First-principles data

At the GGA-PBEsol level, Co substituting for Cr (next to 2 Cr and 6 V) in V3Cr3Mn2 in Pmmm (1 in 12) shows an average DOS within approximately ±0.4 eV of the Fermi level of 0.702 states/eV per atom, a spin polarisation of the electronic states near the Fermi level of 2.93 %, a total spin moment m_s of the cell of 0.305 μ_B and a largest single-site spin moment (m_max) of 0.342 μ_B. At the GGA-PBEsol level, a neutral Ag vacancy (site 2 of 2) in MgAg6Al in P-6m2 (24-atom cell) (remark: doubtful) shows an average DOS within approximately ±0.4 eV of the Fermi level of 0.322 states/eV per atom. According to HSE03, Ti2VC in P63/mmc (remark: doubtful: the cell's symmetry or starting geometry may have kept it from a lower structure) has an average DOS within approximately ±0.4 eV of the Fermi level of 0.770 states/eV per atom. According to r²SCAN, In₈Sn₃ in C2/m has an average DOS within approximately ±0.4 eV of the Fermi level of 0.436 states/eV per atom. According to TM, a neutral Pt vacancy (site 4 of 4) in YPt₉Ga₂ in P4/mmm (24-site supercell) has an average DOS within approximately ±0.4 eV of the Fermi level of 0.578 states/eV per atom. According to DFT-LDA, an As dopant on a Te site (site 5 of 5) in Zr₄SnSe₅Te₅ in P3m1 (1 out of 15) has an average DOS within approximately ±0.4 eV of the Fermi level of 0.297 states/eV per atom. According to GGA-PBEsol, a Ca dopant on a Sr site in Sr₆TaO₈ in Fm3̄m (1 out of 12) has an average DOS within approximately ±0.4 eV of the Fermi level of 0.303 states/eV per atom. At the LDA (VWN) level, VIr₃ in Pm3̄m shows an average DOS within approximately ±0.4 eV of the Fermi level of 0.671 states/eV per atom.